Computed values

1. ordered Ga0.875Al0.125P in F-43m: r2SCAN + spin-orbit coupling undoped Seebeck coefficient (900 K) -90 μV/K
2. C8HCsN4O2 in P-1: r2SCAN + spin-orbit coupling undoped Seebeck coefficient (900 K) 875 μV/K
3. KC3O4N3 in C2/m: r2SCAN + spin-orbit coupling (remark: The undoped crystal's own electrons and holes change the coefficient by 10 μV/K or more up to 10¹⁸ per cm³ at 900 K, and the second set's often at heavier doping and lower temperature too. Those values hang on the gap, and on giving electrons and holes the same relaxation time. r2SCAN usually makes a gap too narrow. HSE06 gives these bands a gap of 1.61 eV) undoped Seebeck coefficient (600 K) 128 μV/K, undoped Seebeck coefficient (900 K) 112 μV/K
4. Y2Se2S in Cmcm: HSE06 + spin-orbit coupling undoped Seebeck coefficient (a, 600 K) -558 μV/K, undoped Seebeck coefficient (a, 900 K) -428 μV/K, undoped Seebeck coefficient (b, 600 K) -260 μV/K, undoped Seebeck coefficient (b, 900 K) -215 μV/K, undoped Seebeck coefficient (c, 600 K) 479 μV/K, undoped Seebeck coefficient (c, 900 K) 317 μV/K
5. La3Si3Cl2 in C2/m: r2SCAN + spin-orbit coupling (remark: The undoped crystal's own electrons and holes change the coefficient by 10 μV/K or more up to 10²¹ per cm³ at 300 K, up to 10²¹ at 600 K and up to 10²¹ at 900 K, and the second set's often at heavier doping and lower temperature too. Those values, of which some even have their sign reversed, hang on the overlap, and on giving electrons and holes the same relaxation time. r2SCAN can close a real gap. HSE06 gives these bands no gap) undoped Seebeck coefficient (300 K) -6 μV/K, undoped Seebeck coefficient (600 K) -17 μV/K, undoped Seebeck coefficient (900 K) -29 μV/K
6. BaMg2P2 in P-3m1: HSE06 + spin-orbit coupling undoped Seebeck coefficient (a, 900 K) -443 μV/K, undoped Seebeck coefficient (c, 900 K) 443 μV/K
7. příbramite (CuSbSe2) in Pnma: r2SCAN + spin-orbit coupling (remark: The undoped crystal's own electrons and holes change the coefficient by 10 μV/K or more up to 10¹⁸ per cm³ at 600 K and up to 10²⁰ at 900 K, and the second set's often at heavier doping and lower temperature too. Those values, of which some even have their sign reversed, hang on the gap, and on giving electrons and holes the same relaxation time. r2SCAN usually makes a gap too narrow. HSE06 gives these bands a gap of 1.14 eV) undoped Seebeck coefficient (600 K) -409 μV/K, undoped Seebeck coefficient (900 K) -284 μV/K
8. Pd3V2S8 in P-3m1: HSE06 + spin-orbit coupling undoped Seebeck coefficient (900 K) -166 μV/K